Simulation summary

According to r²SCAN+rVV10, the etch step F(g) → F (on its neighbour Si), with none of the surface's bonds parted (the first reaction of F• near the Ge-Si back bond of (*Ge)(*Si)GeF2; once the site has reacted with 1 F2) on Si0.5Ge0.5(100)-(2×1), with one F on each dimer atom (near the site: one Si atom starts bonded to Si at 2.34, Si at 2.36, Si at 2.38, Ge at 2.40 Å, 1.22 nm² cell) (remark: its electronic state is in doubt; one random arrangement of the alloy) has a length of the newly formed Si-F bond in the product of 1.69 Å.
At the r²SCAN+rVV10 level, the etch step (*Si)2(*SiH)Si• + SF6(g) → (*Si)2(*SiH)SiF + SF5(g) (the dangling bond taking F from SF6) on Si(100)-(2×1), with one H on each dimer atom (1.18 nm² cell) shows a length of the newly formed Si–F bond in the product of 1.62 Å.
According to r²SCAN+rVV10, the etch step (*N)(*O)2Si(NH2) + HF(g) → (*O)2SiF(NH2) + *NH (HF breaking the Si-N back bond, with a neighbouring group of the surface as the proton's relay) on amorphous Si2N2O with NH2, OH and NH surface densities of 1.7, 3.4 and 3.4 nm⁻², respectively (cleavage of the 1.72 Å bond of the Si initially coordinated by O at 1.63 and 1.64 Å and N at 1.71 and 1.72 Å, cell area 1.18 nm²) (remark: its edge-sharing tetrahedra may be unusually reactive; one patch of a glass that a learned potential made; one site of one small amorphous model; the surface is metastable, as it has a lower form) has a length of the newly formed Si–F bond in the product of 1.62 Å, a length of the newly formed O–H bond in the product of 0.96 Å and a length of the newly formed N–H bond in the product of 1.01 Å.
According to r²SCAN+rVV10, the etch step (*N)2Si(OH)2 + HF(g) → (*N)SiF(OH)2 + *NH (HF breaking the Si-N back bond; once the site has reacted with 1 H2O; the site also has a dative bond to *NH2) on NH2/NH-terminated β-Si3N4(0001) (6.0 NH2/nm², 6.0 NH/nm²) (simulation box with 1.50 nm² in-plane area) (remark: includes the relief of any strain from the step before; other bonds change too) has a length of the newly formed Si–F bond in the product of 1.61 Å and a length of the newly formed N–H bond in the product of 1.01 Å.